Simulation summary

At the TASK on r2SCAN geometries level, SiC (polytype 4H, P63mc) with 3.8×10²⁰ cm⁻³ of Bi impurities at 0.781% occupancy of the C sublattice (periodic array of neutral dopants, site beside 4 Si (hexagonal), at the undoped r2SCAN lattice, site symmetry 3m, no spin-orbit coupling) (remark: not checked against measurements; another form is close in energy, and other methods may prefer it; its carriers are neither clearly free nor bound) shows a theoretical ε̄_p(maj) − E$_V$ of the in-gap Bi p level, majority spin of 0.37 eV, a theoretical lower band edge of the majority-spin Bi p defect band within the gap, above E$_V$ of 0.12 eV, a theoretical E$_{top}$ of the majority-spin Bi p gap level − E$_{VBM}$ of 0.65 eV, a majority-spin Bi p gap-state occupancy of 100 % and a share on Bi of the majority-spin Bi p level in the gap of 28 %.